Calculated properties

Compound; Functional; ΔE vs. initial structure [eV]
Si: silicon with 3 Ag and 1 H added, structure bf282e; DFT (r2SCAN); -2.35